DFT results

- CaIr4B4 [P42/n, No. 86]: GGA-PBEsol bulk modulus 242 GPa
- Ac8Sn4O3 [Pmm2, No. 25]: r²SCAN bulk modulus 56 GPa
- La4O4Se3 [Amm2]: r2SCAN+rVV10 bulk modulus 84 GPa
- TaWCuAl5 [Pmm2, No. 25]: r²SCAN bulk modulus 155 GPa